Within PBEsol, the strontium hafnium titanium oxide Sr<sub>2</sub>HfTiO<sub>6</sub> in #25 (uniaxially strained by +2% along [010]) is found to have a CBM effective mass of 1.51 m₀.
Within LDA, the indium sodium selenide InNa<sub>3</sub>Se<sub>2</sub> in #47 is found to have a lowest zone-center optical phonon frequency (negative if imaginary) of -111.5 cm⁻¹.